{"formula": "LiScCl4", "sg": "P2/m", "xc": "r2SCAN+rVV10 shifted to the HSE06 gap", "E_onset (direct absorption, α = 1/μm) [eV]": 4.64, "theoretical absorption onset energy minus bandgap [eV]": 0.12, "E_onset (direct absorption, α = 10/μm) [eV]": 5.40, "589 nm absorption coefficient due to k-conserving transitions [per μm]": 0.00, "ideal solar cell efficiency for a 0.5 μm thick absorber with direct absorption only [%]": 0.0}
{"formula": "Ce1 Cl6 K2", "sg": "C2/m", "xc": "r2SCAN+rVV10 shifted to the HSE06 gap", "E_onset (direct absorption, α = 1/μm) [eV]": 3.56, "theoretical absorption onset energy minus bandgap [eV]": 0.20, "E_onset (direct absorption, α = 10/μm) [eV]": 3.65, "589 nm absorption coefficient due to k-conserving transitions [per μm]": 0.00, "ideal solar cell efficiency for a 0.5 μm thick absorber with direct absorption only [%]": 1.0}